Compound & System & Functional & Remark & Share of the named motion in the band [%] \\
\hline
α-cristobalite SiO$_2$(101) surface with 4.9 single silanol groups per nm² & band of the bend of OH bonded to Si (mixed with the Si-O stretch of O bonded to Hf and Si; the lower in wavenumber of 2 such; one mode per cell) at the reacting site after the step Hf-O-H* + SiH(NMe2)3 → Hf-O-SiH(NMe2)2* + HNMe2 (earlier: HfCl4 binds at O-H and loses Cl as HCl, then H2O replaces the grafted group's Cl with OH, releasing HCl (three times)), 1.6 nm² cell & r2SCAN+rVV10 & the product may have lower forms & 37 \\
β-Si$_3$N$_4$(0001) with 6.0 NH$_2$/nm² and 6.0 NH/nm² & band of the rock of CH3 bonded to N (the higher in wavenumber of 2 such; 3 modes per cell) at the reacting site after the step N-H* + Hf(NMe2)4 → N-Hf(NMe2)3* + HNMe2, 1.5 nm² cell & r2SCAN+rVV10 & the product may have lower forms & 70 \\
bare Mo(110) & band of the wag of CH2 bonded to C and three Mo (one mode per cell) at the reacting site after the step ZnEt2 → ZnEt* + Et*, 1.1 nm² cell & r2SCAN+rVV10 & the product may have lower forms & 73 \\
Ir(111) with no preadsorbed species & band of the rock of CH3 bonded to Si (mixed with the antisymmetric Si-C stretch of CH3 bonded to Si; the 2nd highest in wavenumber of 3 such; 2 modes per cell) at the reacting site before the step Cl* + SiMe3* → SiMe3Cl (earlier: SiMe3Cl dissociates at its bond to Cl), 1.0 nm² cell & r2SCAN+rVV10 & - & 57 \\
bare Ru(0001) & band of the rock of CH3 bonded to N (mixed with the Ta-N stretch of N bonded to two C, Ru and Ta; the 4th highest in wavenumber of 4 such; one mode per cell) at the reacting site after the step Ta(NMe2)5 → Ta(NMe2)4* + NMe2*, 1.0 nm² cell & r2SCAN+rVV10 & the product may have lower forms & 46 \\